Calculated properties

hybrid DFT (HSE06) predicts that V_Si near the polar-face nitrided SiO₂–4H-SiC interface (3.8 Å into the 4H-SiC from interface 2, the C face, (000-1), of 4H-SiC against nitrided SiO2, at a site bonded to 4 C) (remark: one site in one model; this method missed its lab check) has an isotropic C-13 hyperfine coupling of the atom with the most spin (charge state -2) of 65.0 MHz.